First-principles data

SiO2 (space group P6422), -0.75% uniaxial strain along [1-100] by PBEsol → lattice constant a 5.059 Å, lattice constant c 5.588 Å, density 2.407 g/cm³, mean distance to the nearest neighbour 1.616 Å, shortest distance from Si to its first shell of neighbours 1.616 Å, longest distance from Si to its first shell of neighbours 1.617 Å; vs experiment: unstrained SiO2 (high quartz (hexagonal, called α in source), P6222): density = 2.533 g/cm³ (high-temperature form); unstrained SiO2 (β-quartz, P6222): a = 5.01, c = 5.446 Å
RuFe2Pd (space group P4/mmm), at 6 GPa by PBEsol (remark: doubtful) → lattice constant a 2.989 Å, lattice constant c 5.636 Å, density 10.52 g/cm³, mean distance to the nearest neighbour 2.528 Å, shortest distance from Pd to its first shell of neighbours 2.566 Å, longest distance from Pd to its first shell of neighbours 2.989 Å
Nb₃V₃As₂ (space group R32, No. 155), +1.6% uniaxial deformation along [112̄0] by PBE → lattice constant a 7.014 Å, lattice constant c 8.530 Å, density 7.889 g/cm³, mean distance to the nearest neighbour 2.539 Å, shortest distance from As to its first shell of neighbours 2.709 Å, longest distance from As to its first shell of neighbours 2.831 Å
SrCo₂Si₂O₇ (space group Pmn2₁, No. 31) by PBE+U → lattice constant a 13.14 Å, lattice constant b 5.031 Å, lattice constant c 4.978 Å
24R-SiC (space group R3m), +1.2% uniaxial strain along [1-100] by PBE → lattice constant a 3.121 Å, lattice constant c 60.67 Å, density 3.144 g/cm³, mean distance to the nearest neighbour 1.899 Å, shortest distance from Si to its first shell of neighbours 1.898 Å, longest distance from Si to its first shell of neighbours 1.910 Å; vs experiment: unstrained SiC (27R, R3m): a = 3.08, c = 68 Å; unstrained SiC (6H, P63mc): density = 3.22 g/cm³ (ceramic, 298 K, hot-pressed SiC-N grade, minor sintering additives, about 0.6 wt% O)
CoAg (space group Cmmm, No. 65) by PBEsol → lattice constant a 2.792 Å, lattice constant b 4.408 Å, lattice constant c 4.505 Å, density 9.990 g/cm³, mean distance to the nearest neighbour 2.609 Å
rhombohedral BiFeO₃, +1% uniaxial deformation along [112̄0] by PBE (remark: not the ground state) → lattice constant a 5.563 Å, lattice constant c 13.85 Å, density 8.335 g/cm³, mean distance to the nearest neighbour 2.057 Å, shortest distance from Bi to its first shell of neighbours 2.348 Å, longest distance from Bi to its first shell of neighbours 2.495 Å; vs experiment: unstrained BiFeO3 (R3c): a = 5.582, c = 13.875 Å (ceramic, phase in multiphase sample milled 5 h and sintered at 850 °C, XRD Rietveld refinement); unstrained BiFeO3 (rhombohedral R3c): density = 8.33 g/cm³ (powder, X-ray density, XRD Rietveld)
SrZrO₂S (space group P4/mmm, No. 123) by PBEsol → lattice constant a 4.135 Å, lattice constant c 5.119 Å, density 4.608 g/cm³, mean distance to the nearest neighbour 2.337 Å
ErNi₄As₁₂ (space group Im3̄, No. 204) by PBE → lattice constant a 8.484 Å
Cs₂In₂Mn₂O₇ (space group P3̄1m, No. 162) by PBE+U → lattice constant a 5.624 Å, lattice constant c 7.422 Å
Fe₇NiB₄ (space group Amm2, No. 38) by PBE → lattice constant a 4.227 Å, lattice constant b 7.124 Å, lattice constant c 7.160 Å, density 7.591 g/cm³, mean distance to the nearest neighbour 2.119 Å, shortest distance from Fe to its first shell of neighbours 2.140 Å
W₂MoO₉ (space group Cmmm, No. 65), P = 5 GPa by PBE → lattice constant a 7.385 Å, lattice constant b 12.76 Å, lattice constant c 3.800 Å, density 5.636 g/cm³, mean distance to the nearest neighbour 1.900 Å
ZrNbO4 (space group P4/mmm), +0.8% uniaxial strain along [001] by PBE → lattice constant a 3.582 Å, lattice constant c 5.069 Å, density 6.336 g/cm³, mean distance to the nearest neighbour 2.184 Å, shortest distance from O to its first shell of neighbours 2.179 Å, longest distance from O to its first shell of neighbours 2.586 Å
ordered PbCd₁.₅Zn₀.₅Se₃ (space group P4/mmm, No. 123), P = 1 GPa by r2SCAN → lattice constant a 4.141 Å, lattice constant c 16.96 Å, density 7.369 g/cm³, mean distance to the nearest neighbour 2.757 Å, shortest distance from Pb to its first shell of neighbours 2.928 Å, longest distance from Pb to its first shell of neighbours 2.999 Å
Co₂AuBi (space group P2₁, No. 4), P = 4 GPa by PBE → lattice constant a 4.858 Å, lattice constant b 5.240 Å, lattice constant c 5.238 Å, density 13.17 g/cm³, mean distance to the nearest neighbour 2.516 Å, mean distance from the Au site to its 13 nearest neighbours 2.989 Å
CuGaO₂ (space group R3m, No. 160), under biaxial strain of -3% in the (0001) plane by PBEsol → lattice constant a 3.150 Å, lattice constant c 16.23 Å, density 5.904 g/cm³, mean distance to the nearest neighbour 1.886 Å, shortest distance from Cu to its first shell of neighbours 1.971 Å, longest distance from Cu to its first shell of neighbours 1.971 Å; vs experiment: unstrained CuGaO2 (R-3m): density = 6.034 g/cm³ (X-ray)
TaMoS₃Se (space group P3m1, No. 156), under biaxial strain of +1% in the (0001) plane by r2SCAN+D3(BJ) → lattice constant a 3.314 Å, lattice constant c 12.37 Å, density 6.379 g/cm³, mean distance to the nearest neighbour 2.463 Å, shortest distance from S to its first shell of neighbours 2.424 Å, longest distance from S to its first shell of neighbours 2.466 Å
InLi₃Se₂ (space group Cmme, No. 67) by PBEsol → lattice constant a 7.341 Å, lattice constant b 9.514 Å, lattice constant c 10.04 Å, density 2.781 g/cm³, mean distance to the nearest neighbour 2.481 Å
MgZnO2 (space group Pmn21), +2% uniaxial strain along [010] by PBE → lattice constant a 3.278 Å, lattice constant b 5.665 Å, lattice constant c 5.547 Å, density 3.923 g/cm³, mean distance to the nearest neighbour 1.972 Å, shortest distance from O to its first shell of neighbours 1.970 Å
Cr₂OSI₂ (space group Pmm2, No. 25), P = 2 GPa by r2SCAN+rVV10 → lattice constant a 3.532 Å, lattice constant b 4.388 Å, lattice constant c 8.502 Å, density 5.114 g/cm³, mean distance to the nearest neighbour 2.351 Å, shortest distance from Cr to its first shell of neighbours 2.149 Å
ordered AlSeCl₀.₅Br₀.₅ (space group Pmm2, No. 25), under biaxial strain of +2.4% in the (001) plane by PBE+D3(BJ) → lattice constant a 3.614 Å, lattice constant b 5.296 Å, lattice constant c 7.311 Å, density 3.883 g/cm³, mean distance to the nearest neighbour 2.480 Å, shortest distance from Al to its first shell of neighbours 2.412 Å
Heusler Co₂MnGa (space group Fm3̄m, No. 225) by PBEsol → lattice constant a 5.656 Å, density 8.905 g/cm³, mean distance to the nearest neighbour 2.449 Å; vs experiment: a = 5.77 Å (L21, 298 K)
Ti₅NbC₃N₃ (space group Cm, No. 8), -2.4% uniaxial deformation along [100] by r2SCAN → lattice constant a 9.885 Å, lattice constant b 3.068 Å, lattice constant c 8.638 Å, density 5.720 g/cm³, mean distance to the nearest neighbour 2.109 Å, shortest distance from C to its first shell of neighbours 2.063 Å
FeCoPtNi (space group Pmmm, No. 47), -0.75% uniaxial deformation along [010] by PBEsol → lattice constant a 3.602 Å, lattice constant b 3.589 Å, lattice constant c 3.703 Å, density 12.78 g/cm³, mean distance to the nearest neighbour 2.543 Å, shortest distance from Ni to its first shell of neighbours 2.543 Å